Relaxed structures from a DFT study of Fe on Si's site at the Si core of the 90° Shockley partial in SiC (F-43m)

They can include metastable forms and reference structures, such as a clean host or a free molecule. Learned potentials proposed many of the starting structures, and made any amorphous part.

The defect in the dipole's cell (C288FeSi287, charge +3, net moment 3 μB), relaxed in r2SCAN:
576
Lattice="15.0888 -15.1411 0.0158 16.9147 15.1411 -0.0209 0 0 12.3218" pbc="T T T"
C 8.442 -7.884 0.017
C 13.822 -7.882 0.007
Si 15.606 -7.254 0.007
Si 20.906 -7.248 0.004
C 15.642 -5.362 0.006
C 20.928 -5.379 0.008
Si 22.701 -4.781 0.024
Si 6.611 -4.701 0.011
Si 12.087 -4.724 0.003
Si 17.431 -4.733 0.004
C 22.753 -2.899 0.024
C 27.849 -2.916 0.005
C 6.557 -2.783 0.005
C 17.533 -2.844 0.001
Si 2.887 -2.203 0.002
Si 8.366 -2.158 0.019
Si 14.027 -2.206 0.001
C 14.261 -0.313 -0.001
Si 6.102 0.406 0
Si 11.037 0.502 0.001
C 16.264 2.212 -0.002
C 27.271 2.157 0.002
C 5.878 2.269 -0.003
C 11.011 2.306 0.004
Si 18.078 2.845 -0.006
Si 7.579 2.945 -0.003
Si 12.819 2.899 0.004
C 18.149 4.734 0
C 23.547 4.68 0.027
C 12.846 4.753 0.007
Si 25.35 5.324 0.004
Si 9.345 5.396 0.001
Si 14.626 5.377 0.003
Si 19.95 5.354 0.004
C 9.341 7.242 0.004
C 14.631 7.251 0.006
C 19.968 7.256 0.001
Si 11.106 7.858 0.023
Si 16.401 7.887 -0.001
Si 21.758 7.884 0.006
C 11.083 9.716 0.048
C 16.367 9.775 -0.006
C 21.741 9.797 -0.005
Si 12.83 10.358 0.005
Si 18.131 10.408 -0.01
C 7.983 -0.262 0.138
Si 23.544 2.753 0.064
Si 24.525 -2.321 0.17
C 25.059 -0.499 0.604
C 26.594 -0.492 1.313
C 13.058 -12.935 1.54
Si 14.815 -12.293 1.543
C 14.74 -10.405 1.546
C 20.029 -10.355 1.534
Si 16.503 -9.767 1.545
C 11.129 -7.887 1.549
C 16.491 -7.883 1.545
C 21.776 -7.873 1.543
Si 12.928 -7.257 1.549
Si 18.26 -7.247 1.545
C 12.962 -5.351 1.549
C 18.291 -5.368 1.544
C 7.551 -5.303 1.549
Si 9.367 -4.692 1.53
Si 14.771 -4.733 1.547
Si 20.066 -4.749 1.547
C 20.147 -2.867 1.54
C 3.837 -2.812 1.55
C 9.416 -2.76 1.501
C 14.87 -2.836 1.546
Si 11.303 -2.186 1.526
Si 16.694 -2.207 1.539
C 22.168 -0.381 1.488
C 5.317 -0.253 1.546
C 11.597 -0.286 1.532
C 16.92 -0.319 1.524
Si 18.757 0.312 1.497
Si 30.18 0.313 1.501
Si 3.468 0.354 1.536
Si 13.469 0.35 1.538
C 3.261 2.235 1.525
C 13.623 2.224 1.541
C 18.952 2.199 1.527
Si 26.269 2.724 1.549
Si 20.793 2.803 1.532
Si 4.966 2.929 1.523
Si 15.424 2.856 1.54
C 15.486 4.737 1.542
C 20.843 4.708 1.541
C 26.244 4.664 1.538
C 10.209 4.773 1.547
Si 6.688 5.423 1.525
Si 17.274 5.37 1.54
C 22.666 7.25 1.548
C 17.289 7.26 1.54
Si 13.748 7.874 1.548
Si 19.072 7.889 1.539
C 13.716 9.749 1.548
C 19.046 9.789 1.533
Si 15.465 10.396 1.534
Si 20.824 10.425 1.533
C 15.378 12.282 1.519
Si 17.116 12.93 1.516
C 16.909 14.823 1.5
Si 11.13 -9.808 1.551
Si 23.547 -7.283 1.555
Si 7.543 -7.245 1.559
C 23.543 -5.441 1.561
Si 25.294 -4.832 1.626
Si 21.924 -2.27 1.553
Si 26.968 -2.327 1.553
Si 5.615 -2.149 1.557
C 8.415 2.344 1.559
Si 10.188 2.929 1.57
Si 22.652 5.322 1.566
Si 11.984 5.381 1.553
C 11.985 7.239 1.559
C 25.265 -2.992 1.715
Si 8.319 0.536 1.716
C 24.383 2.106 1.655
Si 23.919 0.232 1.867
C 29.289 -0.335 3.003
Si 21.337 0.269 3.018
Si 27.405 0.265 2.958
C 15.717 -12.925 3.082
Si 17.456 -12.277 3.086
C 12.052 -10.422 3.088
C 17.395 -10.398 3.086
Si 13.832 -9.782 3.086
Si 19.141 -9.746 3.086
C 8.441 -7.889 3.097
C 13.822 -7.885 3.087
C 19.131 -7.882 3.086
Si 15.606 -7.255 3.086
Si 20.892 -7.26 3.087
Si 10.236 -7.245 3.09
C 15.642 -5.364 3.086
C 20.903 -5.41 3.087
C 10.257 -5.314 3.086
Si 22.67 -4.839 3.093
Si 6.653 -4.657 3.093
Si 12.078 -4.712 3.09
Si 17.431 -4.735 3.085
C 22.676 -3.016 3.089
C 27.853 -2.901 3.099
C 12.151 -2.799 3.091
C 17.529 -2.847 3.08
C 6.657 -2.666 3.087
Si 2.871 -2.199 3.079
Si 8.601 -2.153 3.078
Si 14.013 -2.2 3.087
Si 19.324 -2.223 3.078
C 2.636 -0.304 3.064
C 9.152 -0.314 3.082
C 14.24 -0.309 3.09
C 19.537 -0.335 3.056
Si 0.824 0.327 3.058
Si 16.087 0.328 3.073
Si 10.877 0.364 3.123
Si 6 0.538 3.118
C 11.014 2.237 3.085
C 16.271 2.212 3.075
C 21.654 2.156 3.095
C 27.247 2.163 3.061
C 5.813 2.376 3.074
Si 18.084 2.842 3.071
Si 29.034 2.818 3.056
Si 12.793 2.867 3.091
Si 7.547 3.019 3.079
C 12.842 4.737 3.089
C 18.154 4.735 3.077
C 23.544 4.679 3.127
C 7.57 4.84 3.071
Si 25.351 5.319 3.086
Si 9.342 5.416 3.085
Si 14.62 5.369 3.085
Si 19.955 5.355 3.081
C 14.628 7.246 3.086
C 9.34 7.259 3.085
C 19.976 7.264 3.078
Si 11.11 7.856 3.105
Si 16.398 7.885 3.08
Si 21.771 7.897 3.084
C 11.094 9.703 3.13
C 16.364 9.772 3.074
C 21.766 9.828 3.074
Si 12.83 10.363 3.093
Si 18.127 10.406 3.07
C 18.034 12.297 3.058
Si 14.47 12.918 3.051
Si 23.532 2.754 3.184
Si 24.358 -2.344 3.267
C 23.842 -0.512 3.731
C 22.302 -0.501 4.404
Si 8.161 0.529 4.362
C 26.738 -0.379 4.544
C 13.042 -12.938 4.619
Si 14.806 -12.298 4.622
C 14.735 -10.408 4.628
C 20.026 -10.352 4.637
Si 11.149 -9.786 4.631
Si 16.499 -9.769 4.627
C 11.139 -7.875 4.63
C 16.488 -7.885 4.628
C 21.774 -7.861 4.631
Si 12.933 -7.251 4.627
Si 23.547 -7.27 4.642
Si 7.542 -7.246 4.637
Si 18.257 -7.25 4.628
C 18.286 -5.374 4.627
C 23.546 -5.422 4.646
C 7.55 -5.308 4.633
C 12.967 -5.348 4.626
Si 20.06 -4.762 4.627
Si 9.365 -4.687 4.641
Si 14.772 -4.73 4.625
C 20.133 -2.891 4.622
C 3.82 -2.825 4.615
C 14.872 -2.836 4.623
Si 21.907 -2.326 4.612
Si 26.963 -2.27 4.63
Si 5.586 -2.156 4.612
Si 16.692 -2.205 4.62
C 5.215 -0.27 4.618
C 16.909 -0.317 4.614
Si 3.431 0.349 4.608
Si 18.731 0.317 4.599
Si 30.156 0.311 4.564
C 3.252 2.235 4.614
C 13.634 2.222 4.625
C 18.939 2.204 4.615
C 8.425 2.336 4.579
Si 20.772 2.817 4.619
Si 26.34 2.804 4.635
Si 4.96 2.93 4.623
Si 10.197 2.924 4.616
Si 15.425 2.852 4.619
C 15.491 4.736 4.622
C 20.836 4.718 4.626
C 26.28 4.709 4.621
C 10.211 4.776 4.616
Si 22.645 5.333 4.648
Si 6.685 5.435 4.614
Si 11.986 5.382 4.631
Si 17.276 5.367 4.619
C 11.987 7.24 4.64
C 17.29 7.257 4.619
C 22.663 7.255 4.629
Si 13.75 7.873 4.628
Si 19.071 7.885 4.618
C 13.719 9.744 4.627
C 19.041 9.782 4.61
Si 15.465 10.398 4.613
Si 20.817 10.417 4.61
C 15.376 12.288 4.598
Si 17.114 12.931 4.594
C 16.9 14.825 4.572
Si 25.304 -4.819 4.684
C 25.281 -2.97 4.739
C 9.406 -2.755 4.657
Si 11.3 -2.162 4.66
C 11.598 -0.272 4.696
Si 13.439 0.344 4.654
C 24.558 2.141 4.739
Si 24.99 0.259 4.952
C 7.782 -0.291 5.974
Si 21.51 0.26 6.046
Si 8.313 -2.155 6.112
C 19.623 -0.337 6.099
C 29.37 -0.338 6.121
Si 0.815 0.326 6.148
Si 27.571 0.264 6.078
Si 6.03 0.376 6.145
C 21.686 2.157 6.136
C 5.87 2.262 6.139
Si 7.573 2.969 6.12
C 7.573 4.808 6.138
Si 18.129 10.407 6.15
C 18.039 12.3 6.139
Si 14.475 12.909 6.139
C 15.714 -12.926 6.165
Si 17.452 -12.277 6.165
C 12.055 -10.415 6.172
C 17.396 -10.395 6.17
Si 13.834 -9.778 6.17
Si 19.142 -9.735 6.17
C 8.442 -7.886 6.178
C 13.823 -7.882 6.169
C 19.138 -7.868 6.171
Si 15.606 -7.253 6.168
Si 10.239 -7.249 6.173
Si 20.904 -7.243 6.173
C 15.642 -5.362 6.167
C 20.927 -5.377 6.173
C 10.269 -5.327 6.169
Si 22.701 -4.78 6.186
Si 6.598 -4.712 6.168
Si 12.088 -4.72 6.17
Si 17.431 -4.732 6.166
C 22.753 -2.898 6.185
C 27.85 -2.914 6.166
C 6.525 -2.811 6.159
C 12.184 -2.821 6.172
C 17.532 -2.843 6.16
Si 2.879 -2.204 6.16
Si 14.029 -2.2 6.168
Si 19.335 -2.219 6.153
C 2.645 -0.31 6.162
C 14.274 -0.313 6.173
Si 16.085 0.326 6.156
C 16.27 2.212 6.16
C 27.271 2.157 6.164
C 11.07 2.351 6.159
Si 18.078 2.844 6.156
Si 23.543 2.753 6.224
Si 29.044 2.829 6.152
Si 12.829 2.909 6.162
C 18.15 4.733 6.161
C 23.547 4.68 6.188
C 12.865 4.768 6.168
Si 25.35 5.323 6.164
Si 9.342 5.407 6.154
Si 14.632 5.384 6.164
Si 19.949 5.352 6.164
C 9.34 7.251 6.161
C 14.637 7.258 6.167
C 19.965 7.252 6.161
Si 11.107 7.863 6.182
Si 16.403 7.89 6.159
Si 21.754 7.878 6.165
C 11.084 9.72 6.208
C 16.367 9.777 6.154
C 21.732 9.785 6.154
Si 12.831 10.361 6.165
Si 24.525 -2.32 6.331
Si 10.909 0.509 6.276
C 25.059 -0.498 6.765
Si 8.784 0.539 7.275
C 26.594 -0.492 7.474
C 9.39 -2.703 7.642
C 22.167 -0.381 7.648
C 8.457 2.34 7.618
C 13.058 -12.935 7.705
Si 14.814 -12.294 7.707
C 14.74 -10.405 7.709
C 20.036 -10.374 7.702
Si 11.129 -9.808 7.714
Si 16.502 -9.767 7.709
C 11.129 -7.887 7.713
C 16.491 -7.883 7.708
C 21.778 -7.883 7.711
Si 12.929 -7.258 7.711
Si 23.547 -7.285 7.716
Si 7.543 -7.245 7.718
Si 18.259 -7.246 7.71
C 12.965 -5.354 7.711
C 18.291 -5.367 7.707
C 23.543 -5.443 7.723
C 7.548 -5.304 7.706
Si 9.358 -4.668 7.686
Si 14.772 -4.733 7.708
Si 20.066 -4.749 7.711
C 20.146 -2.867 7.702
C 3.825 -2.822 7.707
C 14.875 -2.838 7.708
Si 21.924 -2.27 7.715
Si 26.968 -2.327 7.714
Si 5.601 -2.183 7.71
Si 11.321 -2.155 7.695
Si 16.697 -2.205 7.7
C 5.336 -0.283 7.727
C 16.931 -0.318 7.684
Si 13.476 0.337 7.721
Si 18.76 0.312 7.658
Si 30.18 0.313 7.666
Si 3.454 0.352 7.702
C 3.268 2.23 7.69
C 13.636 2.222 7.705
C 18.955 2.2 7.689
Si 26.269 2.724 7.711
Si 20.794 2.803 7.693
Si 4.983 2.907 7.663
Si 15.425 2.854 7.701
Si 10.204 2.975 7.678
C 15.491 4.738 7.704
C 20.843 4.708 7.703
C 26.243 4.665 7.699
C 10.22 4.809 7.701
Si 22.653 5.322 7.727
Si 6.696 5.407 7.683
Si 11.993 5.396 7.705
Si 17.275 5.369 7.701
C 22.666 7.249 7.709
C 11.99 7.25 7.718
C 17.289 7.259 7.701
Si 13.752 7.881 7.707
Si 19.07 7.886 7.699
C 13.718 9.754 7.709
C 19.041 9.784 7.693
Si 15.467 10.398 7.695
Si 20.818 10.416 7.691
C 15.379 12.284 7.681
Si 17.117 12.93 7.678
C 16.91 14.823 7.669
Si 25.293 -4.832 7.787
C 11.695 -0.288 7.756
C 24.383 2.106 7.816
C 25.265 -2.992 7.876
Si 23.919 0.232 8.028
C 8.896 -0.207 9.002
Si 27.404 0.265 9.12
C 15.725 -12.926 9.246
Si 17.464 -12.278 9.248
C 12.051 -10.423 9.25
C 17.398 -10.401 9.248
Si 13.832 -9.783 9.248
Si 19.147 -9.756 9.246
C 13.822 -7.887 9.249
C 19.133 -7.889 9.248
Si 15.605 -7.255 9.248
Si 20.895 -7.27 9.249
Si 10.233 -7.237 9.25
C 15.643 -5.365 9.247
C 10.252 -5.295 9.243
Si 6.645 -4.669 9.249
Si 12.081 -4.713 9.248
Si 17.43 -4.734 9.246
C 17.531 -2.846 9.242
C 6.633 -2.7 9.24
Si 2.876 -2.207 9.243
Si 14.025 -2.201 9.248
Si 19.325 -2.221 9.239
Si 8.522 -2.109 9.207
C 2.655 -0.309 9.239
C 19.54 -0.334 9.218
C 29.287 -0.336 9.166
Si 0.828 0.326 9.226
Si 16.109 0.326 9.239
Si 21.339 0.269 9.179
Si 10.804 0.399 9.234
C 16.275 2.212 9.239
C 27.246 2.163 9.223
C 5.863 2.304 9.22
C 11.002 2.263 9.223
Si 18.086 2.842 9.234
Si 29.033 2.818 9.219
Si 7.603 2.921 9.174
Si 12.792 2.872 9.232
C 12.843 4.742 9.246
C 18.154 4.735 9.239
C 7.585 4.778 9.221
Si 25.351 5.321 9.247
Si 9.343 5.408 9.237
Si 14.621 5.371 9.242
Si 19.955 5.355 9.242
C 14.629 7.248 9.246
C 9.337 7.253 9.248
C 19.975 7.261 9.239
Si 16.399 7.885 9.24
Si 21.768 7.893 9.244
C 16.364 9.773 9.236
C 21.76 9.821 9.233
Si 18.128 10.405 9.231
C 18.038 12.298 9.221
Si 14.47 12.917 9.213
C 8.441 -7.886 9.258
C 20.904 -5.416 9.25
Si 22.67 -4.842 9.256
C 22.675 -3.019 9.251
C 27.853 -2.902 9.261
C 12.159 -2.81 9.252
C 14.289 -0.313 9.255
Si 5.95 0.491 9.259
C 21.655 2.156 9.256
Si 23.532 2.754 9.346
C 23.544 4.68 9.289
Si 11.109 7.854 9.264
C 11.092 9.701 9.291
Si 12.83 10.362 9.254
Si 24.357 -2.346 9.428
C 23.842 -0.513 9.892
C 22.302 -0.501 10.565
C 26.737 -0.381 10.705
Si 30.154 0.31 10.724
Fe 8.427 0.461 10.71
C 16.899 14.823 10.733
C 13.043 -12.938 10.779
Si 14.808 -12.298 10.783
C 14.736 -10.409 10.788
C 20.041 -10.374 10.788
Si 11.148 -9.785 10.79
Si 16.5 -9.77 10.787
C 11.138 -7.872 10.787
C 16.488 -7.886 10.788
C 21.781 -7.885 10.789
Si 12.934 -7.252 10.787
Si 18.256 -7.251 10.786
Si 23.548 -7.278 10.804
Si 7.543 -7.244 10.799
C 12.968 -5.351 10.785
C 18.286 -5.375 10.787
C 23.545 -5.429 10.809
C 7.549 -5.302 10.793
Si 20.06 -4.763 10.786
Si 25.303 -4.823 10.846
Si 9.357 -4.668 10.793
Si 14.774 -4.733 10.786
C 20.133 -2.892 10.783
C 3.832 -2.823 10.781
C 14.877 -2.84 10.785
C 9.387 -2.698 10.797
Si 21.907 -2.327 10.773
Si 26.962 -2.271 10.791
Si 5.608 -2.182 10.776
Si 11.295 -2.18 10.798
Si 16.697 -2.205 10.782
C 5.326 -0.284 10.786
C 11.573 -0.287 10.787
C 16.924 -0.318 10.781
Si 3.457 0.35 10.778
Si 13.471 0.348 10.779
Si 18.738 0.316 10.764
C 3.279 2.23 10.771
C 13.617 2.224 10.782
C 18.941 2.205 10.778
C 8.438 2.351 10.753
Si 20.774 2.818 10.781
Si 26.34 2.804 10.796
Si 4.993 2.911 10.785
Si 10.199 2.928 10.757
Si 15.424 2.855 10.777
C 15.486 4.736 10.783
C 20.836 4.719 10.787
C 26.279 4.71 10.782
C 10.212 4.776 10.779
Si 22.646 5.335 10.809
Si 6.703 5.401 10.765
Si 11.987 5.382 10.786
Si 17.275 5.368 10.78
C 11.985 7.238 10.801
C 17.289 7.257 10.78
C 22.664 7.257 10.79
Si 13.75 7.872 10.787
Si 19.072 7.885 10.779
C 13.719 9.743 10.788
C 19.044 9.784 10.772
Si 15.465 10.397 10.775
Si 20.821 10.416 10.772
C 15.377 12.287 10.759
Si 17.115 12.93 10.757
C 25.28 -2.973 10.9
C 24.558 2.141 10.9
Si 24.989 0.259 11.112
Si 21.512 0.26 12.208
Si 27.569 0.263 12.238
C 15.719 -12.925 12.321
Si 17.459 -12.277 12.325
C 12.055 -10.415 12.331
C 17.399 -10.396 12.325
Si 13.834 -9.778 12.33
Si 19.145 -9.737 12.322
C 19.139 -7.87 12.324
Si 10.238 -7.248 12.328
C 10.266 -5.324 12.319
C 12.178 -2.821 12.322
Si 19.336 -2.22 12.314
C 2.658 -0.309 12.314
C 19.626 -0.338 12.263
C 29.368 -0.339 12.28
Si 0.82 0.326 12.302
Si 16.088 0.326 12.313
C 21.686 2.157 12.298
Si 29.044 2.829 12.312
C 7.583 4.79 12.311
C 18.044 12.301 12.301
Si 14.474 12.908 12.3
